Computed values

Within r2SCAN meta-GGA, Ti2S3 (P63/mmc) is found to have a shear modulus of 23 GPa and an elastic modulus (E) of 56 GPa.
Sc2TiN3 (C2/m, No. 12) was studied in r2SCAN meta-GGA, where its magnetic moment per atom equals 0.00 μB per atom.
K3Pt4Sn4 (I-43m, No. 217) was studied in r2SCAN meta-GGA, where its bulk elastic modulus equals 69 GPa.
Within r2SCAN meta-GGA, Ta7WSi16 (I4/mmm) is found to have a formation energy of -0.37 eV per atom.
Within HSE06 hybrid DFT, Ba4AgCu3S4F4 (P4/nmm, No. 129) is found to have a magnetic moment per atom of 0.00 μB per atom.
SrCuMgGaS4 (P3_1, No. 144) was studied in r2SCAN meta-GGA, where its shear modulus equals 27 GPa and its elastic modulus (E) equals 71 GPa.
Cu4Ti3O8 (R-3m, No. 166) was studied in r2SCAN meta-GGA, where its formation energy equals -2.10 eV per atom.
a (10-14)-oriented ordered Sr0.5Ca0.5O surface (R-3m, No. 166) was studied in r2SCAN meta-GGA, where its VBM depth below vacuum equals 3.92 eV.
Within r2SCAN+rVV10, Ga2AlAs3 (I-4m2) is found to have a magnetic moment per atom of 0.00 μB per atom.
RbTa2SbO8 (P2/c, No. 13) was studied in HSE06 hybrid DFT, where its calculated bandgap energy equals 4.28 eV.
Na2NiIrO6 (R3, No. 146) was studied in r2SCAN+U, where its relative mass loss Δm/m0 for the first O2 release step equals 2.0 %.
Within r2SCAN meta-GGA, SrCuBeGaSe4 (P31) is found to have a formation energy of -1.06 eV per atom.
The (10-1) surface of Cs15LiPd8I16Cl32 (Cm) was studied in r2SCAN meta-GGA, where its surface energy σ equals 0.10 J/m2.
Interstitial He in BaHf6N9 (R-3) was studied in r2SCAN meta-GGA, where its binding energy (BE) of one additional He atom equals -0.08 eV, its relaxation volume of one He interstitial equals 0.8 Å³ and its change in the cell's net magnetic moment due to a single helium interstitial equals 0.00 μB.
Within r2SCAN meta-GGA, LaNi2Ge2 (I4/mmm) is found to have a bulk elastic modulus of 113 GPa.
Within r2SCAN meta-GGA, B2AsP (I-42d, No. 122) is found to have a magnetic moment per atom of 0.00 μB per atom.
Within r2SCAN meta-GGA, NbSb (P4/n, No. 85) is found to have a formation energy of -0.27 eV per atom.
Within r2SCAN meta-GGA, Th2TiN4 (Cmce, No. 64) is found to have a mass density of 9.69 g/cm3, an energy above the convex hull of competing phases of -48 meV atom⁻¹ and a cohesive energy of 6.95 eV per atom.
a (10-11)-oriented BaAgP surface (P6_3/mmc, No. 194) was studied in r2SCAN meta-GGA, where its surface energy σ equals 0.71 J/m2.
Within r2SCAN+rVV10, RbScHf2Se6 (P-31m, No. 162) is found to have a shear modulus of 15 GPa and an elastic modulus (E) of 38 GPa.
K3SbS3 (P213) was studied in HSE06 hybrid DFT, where its calculated smallest direct band-gap energy Eg,dir equals 3.65 eV and its calculated band gap in the presence of spin-orbit coupling equals 3.51 eV.
Within r2SCAN meta-GGA, ordered In0.25Al0.75P (Pmn2_1, No. 31) is found to have an electronic contribution to the dielectric constant from r2SCAN of 7.86.
TiGeO4 (Cmcm, No. 63) was studied in r2SCAN meta-GGA, where its magnetic moment per atom equals 0.00 μB per atom.
Within r2SCAN meta-GGA, K8W3S7 (R-3, No. 148) is found to have a mass density of 3.97 g/cm3, an energy above the convex hull of competing phases of 193 meV atom⁻¹ and a cohesive energy of 3.75 eV per atom.
TaSbO5 (P2_1/c, No. 14) was studied in the study of doping limits (r2SCAN, against HSE06's band edges), where its p-type Fermi level limit above Ev equals 1.55 eV and its n-type dopability limit below the conduction-band minimum (CBM) equals -1.20 eV.
KInTe2 (R3m, No. 160) was studied in r2SCAN+rVV10, where its formation energy equals -0.62 eV per atom.
Within r2SCAN meta-GGA, NaLa2CoO6 (P2_1/c, No. 14) is found to have a shear modulus of 47 GPa and an elastic modulus (E) of 124 GPa.
Within r2SCAN+rVV10, a (01-12)-oriented ZnNiF6 surface (R-3, No. 148) is found to have an IE (semilocal DFT) of 10.19 eV and an electron affinity (semilocal DFT) of 8.28 eV.
a (0001)-oriented GaGe2Te surface (P-3m1, No. 164) was studied in r2SCAN+rVV10, where its surface energy σ equals 0.13 J/m2.
Within r2SCAN+rVV10, KAlSi2S6 (I4/mcm, No. 140) is found to have a formation energy of -1.08 eV per atom.
HfBi (P4/nmm) was studied in r2SCAN meta-GGA, where its shear modulus equals 15 GPa and its elastic modulus (E) equals 38 GPa.
The (22-3) surface of Sc6Ta2C7 (C2/m) was studied in r2SCAN meta-GGA, where its work function equals 3.90 eV.